DFT results

r2SCAN+rVV10 gives CsNaTl₂I₄ (P2/m) a normalized first moment of the occupied I 5p projected density of states about the VBM of -1.41 eV.